## pristine Cu(111), tetraisopropoxohafnium adsorbed on a full inhibitor layer of aniline (bound by aniline → C6H6N* + ½ H2; 5.4 per nm²), less one molecule per cell,, in-plane cell area 1.48 nm², pressure of the gas 10 Pa
transition-state theory on rev-vdW-DF2//r²SCAN+rVV10 results
remark: not checked against measurements; with estimated vibrations
log10 of the equilibrium fractional coverage by the intact molecule at 250 °C, ignoring reactions: -9.3

## amorphous SiO2 surface with an OH density of 4.1 nm⁻², MoO2Br2 adsorbed on a full inhibitor layer of bis(dimethylamino)dimethylsilane (bound by SiMe2(NMe2)2 + H* → SiC4H12N* + C2H7N; 2.1 per nm²), less one molecule per cell,, in-plane cell area 1.45 nm², pressure of the gas 10 Pa
transition-state theory on rev-vdW-DF2//r²SCAN+rVV10 results
remark: not checked against measurements; one patch of a glass that a learned potential made; the reference layer relaxed to a lower form; the slab has a lower form; with estimated vibrations
log10 of the equilibrium fractional coverage by the intact molecule at 400 °C, ignoring reactions: -9.2